First-principles data

r²SCAN+D3(BJ) gives Hg2SeS (P21/m, no. 11) (remark: doubtful: the cell and its end members may not have kept one structure) an E_mix (ref. HgS and HgSe, both Pnma) of 3.662 meV atom⁻¹.